[LAK on r²SCAN geometries] reduced-density amorphous InGaZnO4 (ρ = 5.24 g cm⁻³), O atom (of a hydroxyl; neighbours Zn at 2.03 Å (which has 4 O), Zn at 2.11 Å (4 O), Zn at 2.12 Å (4 O); H at 0.971 Å; 0.97 Å from the defect) at interstitial H (charge +1; as a hydroxyl; nearest metals Zn at 2.5 Å, Zn at 2.6 Å, Zn at 2.6 Å, In at 2.7 Å and In at 3.2 Å) (remark: such values missed their lab check; a learned potential made the glass; includes a lasting rearrangement of the glass): ¹⁷O quadrupole coupling constant (C_Q) = -6.21 MHz, electric-field-gradient (EFG) asymmetry η = 0.55
[LAK on r²SCAN geometries] amorphous In-Ga-Zn-O (In:Ga:Zn = 2:1:1), O atom (bonded to 2 In and 1 Ga at 1.82 to 2.17 Å) (the higher in coupling of 2 such), defect-free, quenched sample 5 (remark: such values missed their lab check; a learned potential made the glass): ¹⁷O quadrupole coupling constant (C_Q) = 4.57 MHz
[r²SCAN] a-Ga2O3, O atom (bonded to 3 Ga; 3.25 Å from the defect) at interstitial H (charge -1; as a hydroxyl; nearest metals Ga at 2.4 Å, Ga at 2.4 Å, Ga at 2.5 Å, Ga at 2.8 Å and Ga at 3.2 Å) (remark: such values missed their lab check; a learned potential made the glass; metals trap two of the electrons, and in HSE06 such forms are almost never as stable as charge +1; includes a lasting rearrangement of the glass): ¹⁷O quadrupole coupling constant (C_Q) = 6.39 MHz, electric-field-gradient (EFG) asymmetry η = 0.46
[r²SCAN] amorphous In-Ga-Zn oxide (In:Ga:Zn = 1:3:2), O atom (bonded to 2 Ga and 1 Zn; 2.94 Å from the defect) at an O vacancy (charge +2; the missing O was bonded to 1 In, 1 Ga and 2 Zn; nearest metals In at 2.4 Å, Zn at 2.5 Å, Zn at 2.8 Å, Ga at 3.0 Å and Ga at 3.3 Å) (remark: such values missed their lab check; a learned potential made the glass): ¹⁷O quadrupole coupling constant (C_Q) = -5.27 MHz, electric-field-gradient (EFG) asymmetry η = 0.74
[HSE06 on r²SCAN geometries] amorphous In-Ga-Zn-O (In:Ga:Zn = 1:1:4), O atom (bonded to 4 Zn; to 1 In and 3 Zn without the defect; 1.50 Å from the defect) at interstitial H (charge -1; as a hydroxyl; nearest metals Zn at 2.2 Å, Zn at 2.3 Å, In at 2.5 Å, Zn at 2.7 Å and Zn at 2.9 Å) (remark: such values missed their lab check; a learned potential made the glass; metals trap two of the electrons, and in HSE06 such forms are almost never as stable as charge +1; includes a lasting rearrangement of the glass): ¹⁷O quadrupole coupling constant (C_Q) = -2.06 MHz
[LAK on r²SCAN geometries] amorphous oxide of In and Ga in the atomic ratio 1:1, O atom (bonded to 2 In and 1 Ga; 3.68 Å from the defect) at interstitial H (charge +1; as a hydroxyl; nearest metals In at 2.7 Å, In at 2.7 Å, In at 2.7 Å, Ga at 3.0 Å and In at 3.3 Å) (remark: such values missed their lab check; a learned potential made the glass): ¹⁷O quadrupole coupling constant (C_Q) = 4.09 MHz
[HSE06 on r²SCAN geometries] a-In2O3, O atom (bonded to 4 In at 2.19 to 2.40 Å), defect-free, quenched sample 2 (remark: such values missed their lab check; a learned potential made the glass): ¹⁷O quadrupole coupling constant (C_Q) = 2.65 MHz
[r²SCAN] amorphous In-Ga-Zn oxide (In:Ga:Zn = 2:3:1), O atom (bonded to 2 Ga and 1 Zn; 3.85 Å from the defect) at an O vacancy holding two H (charge 0; as two H on metals; the missing O was bonded to 1 In and 2 Ga; nearest metals Ga at 1.8 Å, In at 2.1 Å, Ga at 2.5 Å, Zn at 3.3 Å and Ga at 3.4 Å) (remark: such values missed their lab check; a learned potential made the glass): ¹⁷O quadrupole coupling constant (C_Q) = 5.29 MHz, electric-field-gradient (EFG) asymmetry η = 0.60
[HSE06 on r²SCAN geometries] amorphous oxide of Ga and Zn in the atomic ratio 1:2, O atom (bonded to 3 Zn; to 4 Zn without the defect; 3.97 Å from the defect) at an O vacancy holding one H (charge -1; as H on metal; the missing O was bonded to 1 Ga and 3 Zn; nearest metals Zn at 1.5 Å, Zn at 1.6 Å, Zn at 1.8 Å, Zn at 2.0 Å and Zn at 3.3 Å) (remark: such values missed their lab check; a learned potential made the glass; metals trap two of the electrons, and in HSE06 such forms are almost never as stable as charge +1): ¹⁷O quadrupole coupling constant (C_Q) = 4.46 MHz
[HSE06 on r²SCAN geometries] amorphous In-Zn oxide (In:Zn = 1:3), O atom (bonded to 1 In and 3 Zn; 2.87 Å from the defect) at an O vacancy (charge 0; the missing O was bonded to 1 In and 3 Zn; nearest metals In at 1.7 Å, Zn at 1.8 Å, Zn at 1.9 Å, Zn at 2.3 Å and Zn at 3.4 Å) (remark: such values missed their lab check; a learned potential made the glass): ¹⁷O quadrupole coupling constant (C_Q) = -2.28 MHz
[LAK on r²SCAN geometries] amorphous oxide of In and Ga in the atomic ratio 3:1, O atom (bonded to 3 In; 3.97 Å from the defect) at an O vacancy (charge +2; the missing O was bonded to 4 In and 1 Ga; nearest metals Ga at 2.2 Å, In at 2.2 Å, In at 2.4 Å, In at 2.5 Å and In at 2.6 Å) (remark: such values missed their lab check; a learned potential made the glass; includes a lasting rearrangement of the glass): ¹⁷O quadrupole coupling constant (C_Q) = 5.16 MHz
[r²SCAN] amorphous In-Ga-Zn oxide (In:Ga:Zn = 2:2:1), O atom (bonded to 3 In; 3.28 Å from the defect) at interstitial H (charge +1; as a hydroxyl; nearest metals Zn at 2.5 Å, Zn at 2.6 Å, Ga at 2.7 Å, In at 2.7 Å and In at 2.9 Å) (remark: such values missed their lab check; a learned potential made the glass): ¹⁷O quadrupole coupling constant (C_Q) = 5.62 MHz, electric-field-gradient (EFG) asymmetry η = 0.50